At the DFT-PBE level, GeSc2Se2Te2 (Imm2, #44) (-3% axial strain along [001] at fixed cross-section) shows a mean nearest-neighbour distance of 2.690 Å, a minimum first-shell distance around Te of 2.805 Å and a longest Te–X distance (X = first-shell neighbor) of 2.992 Å.